Simulation summary

We ran harmonic transition-state theory on rev-vdW-DF2 on the reaction Al(CH3CH(CH2)CH3)2(Cp)* → Al(CH3CH(CH2)CH3)2* + (Cp)* on Al-terminated Al3Ti(110) (remark: this method missed its lab check on barriers) and found that its log10 k_fwd (s⁻¹) at 200 °C is 10.8, its log10 k_fwd (s⁻¹) at 300 °C is 11.1, its log10 k_fwd (s⁻¹) at 400 °C is 11.3, its log10(k_rev/s⁻¹) at 300 °C, per site at unit coverages is 3.6 and its log10 of the reaction probability per gas-surface collision at 300 °C is -0.5.

When the reaction N2H4* + Br* → NH2NH* + HBr* on Mo(110) precovered with 3.6 Br per nm² (cell cross-section 1.12 nm^2) is calculated with rev-vdW-DF2 (remark: not checked against measurements), the ΔrE for separately adsorbed species is 1.31 eV.

When the aqueous cleavage of the Si-O bond of SiH3-OSiH3 (a cluster model of hydrogen silsesquioxane) by acid hydrolysis with H3O⁺ (3 further explicit waters, etchant at 1 mol/L, associative path) is calculated with LC-ωPBE-D3(BJ)/SMD//B3LYP-D4 (remark: this method missed its lab check; no saddle was found, so a constrained structure stands in for it; in ωB97M-V/SMD it lies below a neighboring minimum, so is no barrier from that side; probably too high, as the hydronium must stay beside the bond), the free energy of the Si–O bond-forming transition state TS1 relative to the isolated reactants at 25 °C is 71.3 kJ mol⁻¹.

When the reaction iPrOH → C3H7O* + H* (by C-H scission; iPrOH = isopropanol) on Ru(0001) (clean surface) (simulation cell cross-section 1.01 nm²) is calculated with optB88-vdW//r2SCAN+rVV10 (remark: not checked against measurements), the energy of the adsorbed products relative to the separated reactants, with surface annealing is -1.00 eV.

When the gas-phase dissociative electron attachment e⁻ + Hmmp → CH3OCHC(CH3)2OH⁻ + H (parent molecule: 1-methoxy-2-methyl-2-propanol) is calculated with ωB97M-V//ωB97X-D3(BJ) (remark: not checked against measurements), the minimum energy thermochemically required for the reaction at 0 K is 3.69 eV.

We ran HSE06 ΔSCF on a Si atom (bonded to 4 O at 1.60 to 1.62 Å; 5.7 Å into the amorphous SiO2 from the interface) in a stack of nitrided SiO2/Si(001) (remark: atoms' shifts narrowly missed their lab check; one small model of the interface; the frozen core made Si's shifts 12% too large in test molecules; includes this model's interface dipole) and found that its Si 2p chemical shift from the average binding energy in the bulk-like region of the elemental Si is 4.12 eV.

We ran HSE06 on r2SCAN geometries on an In atom (bonded to 6 O; 3.98 Å from the defect) at an O vacancy (charge 0; the missing O was bonded to 3 In and 1 Ga; nearest metals Ga at 1.5 Å, In at 1.8 Å, In at 2.4 Å, In at 3.3 Å and Ga at 3.3 Å) in In-Ga-O in the amorphous phase (In:Ga at. ratio 3:1) (remark: such values missed their lab check, which had only other elements; a learned potential made the glass) and found that its C_Q(¹¹⁵In) is -136 MHz.

When the reaction H* + H* → H2(g) (recombinative desorption) at the two atoms of the upper terrace's last dimer (Si-H and Si-H) on H-covered Si(001)-2×1 with rebonded SB steps (4.73 nm² cell) is calculated with rev-vdW-DF2//r2SCAN+rVV10 (remark: r2SCAN+rVV10 missed its lab check on barriers; a bare dimer is flat rather than buckled in some state), the activation energy Ea is 2.42 eV and the Eb,rev referenced to the adsorbed products is 0.59 eV.

When Gd/Ta co-doped tetragonal HfO2 (P42/nmc) with 12.5% Gd and 12.5% Ta on the cation sites (fully relaxed, single Hf24Gd4Ta4O64 SQS) is calculated with HSE06 on r2SCAN+rVV10 geometries (remark: the same calculation in r2SCAN+rVV10 missed its lab check), the ΔE vs. Pca2_1 is 5.6 meV per formula unit.

We ran r2SCAN-D4//ωB97X-D3(BJ) on gas-phase WCl5⁺ production via e⁻ + WCl5(OH) → WCl5⁺ + OH + 2e⁻ (remark: not checked against measurements) and found that its minimum energy thermochemically required for the reaction at 0 K is 11.45 eV.

We ran r2SCAN+rVV10//rev-vdW-DF2 on the reaction CHCHCHCHCHCH2CHC* → CHCHCHCHCHCHCHC* + H* on Al-terminated θ-CuAl2(001) (remark: the same calculation in rev-vdW-DF2 missed its lab check) and found that its reaction barrier measured from the adsorbed reactant is 1.07 eV.

We ran HSE06-D3(BJ)//r2SCAN+rVV10 on the reaction MoCl5 → MoCl4* + Cl* at a full inhibitor layer of ethanol (bound by EtOH + OH* → C2H5O* + H2O; 3.4 per nm²), less one molecule per cell, on amorphous MoO3 with 4.1 OH per nm² (a model of molybdenum's native oxide) (1.46 nm² cell) (remark: not checked against measurements; one patch of a glass that a learned potential made) and found that its ΔE, separated reactants → adsorbed products is -1.54 eV.